{"formula": "Hf2Zr2CN3", "sg": "R-3m", "case": "(01-15) surface", "xc": "r2SCAN", "surface energy [J/m²]": 2.0}
{"formula": "ruthenium tungsten rhenium oxide Ru2WReO8", "sg": "Pnn2", "case": "(011) surface", "xc": "r2SCAN", "surface energy [J/m²]": 1.4}
{"formula": "intermetallic Cs5AuSn4(110) surface", "sg": "I-4", "xc": "r2SCAN", "surface energy [J/m²]": 0.2}
{"formula": "SrMn2GaAsO3(101) surface", "sg": "I4mm", "xc": "r2SCAN", "surface energy [J/m²]": 0.7}
{"formula": "BaSe3", "sg": "P-421m", "case": "(100) surface", "xc": "r2SCAN", "surface energy [J/m²]": 0.4}
{"formula": "SrCuO3", "sg": "Pm-3m", "case": "(100) surface", "xc": "r2SCAN", "surface energy [J/m²]": 0.5}
{"formula": "LiNiMnRuO6", "sg": "R3", "case": "(0001) surface", "xc": "r²SCAN+U", "surface energy [J/m²]": 0.9}
{"formula": "D1a WNi4(101) surface", "case": "without spin polarization", "xc": "r2SCAN", "surface energy [J/m²]": 3.1}
{"formula": "intermetallic Mn3Cu2(110) surface", "sg": "I4/mmm", "xc": "r2SCAN", "surface energy [J/m²]": 1.6}
{"formula": "magnesium cyanamide(130) surface", "sg": "C2/m", "xc": "r²SCAN+rVV10", "surface energy [J/m²]": 0.7}
{"formula": "barium magnesium phosphide BaMgP2", "sg": "Pnma", "case": "(001) surface", "xc": "r²SCAN+rVV10", "remark": "may be polar", "surface energy [J/m²]": 0.8}
{"formula": "LuScAl2O6", "sg": "Pmc21", "case": "(211) surface", "xc": "r2SCAN", "surface energy [J/m²]": 1.7}
{"formula": "magnesium mercury germanide MgHgGe", "sg": "Pnma", "case": "(100) surface", "xc": "r²SCAN+rVV10", "remark": "perhaps lowered by a distortion", "surface energy [J/m²]": 0.6}
{"formula": "nitrogen dioxide(110) surface", "sg": "Pnma", "xc": "r²SCAN+rVV10", "remark": "perhaps lowered by a distortion", "surface energy [J/m²]": 0.2}
{"formula": "Co3Ni4Cu", "sg": "P4/mmm", "case": "(102) surface", "xc": "r2SCAN", "surface energy [J/m²]": 2.4}
{"formula": "K2Na2VMo3O12(131) surface", "sg": "Fmmm", "xc": "r2SCAN", "surface energy [J/m²]": 0.7}